DFT results

With hybrid DFT (HSE06), we obtain for oxygen-vacancy–hydrogen complex near the interface of an amorphous SiO2 film on amorphous InGaZnO4 (a-InGaZnO4 side of interface 1, d = 2.2 Å) (remark: one site in one model; a lower structure may be missing; the passivant doesn't stay bonded at the defect; includes a wider rearrangement of the stack; its depth differs with its charge; not checked against measurements) a detachment energy of hydrogen as a free atom, with the charge state staying at +2 of 1.94 eV, a binding energy of H relative to a free H atom (positive if bound), Fermi level at the VBM of amorphous InGaZnO4 of 5.73 eV and a binding energy of H relative to a free H atom (positive if bound), Fermi level at midgap of amorphous InGaZnO4 of 4.41 eV.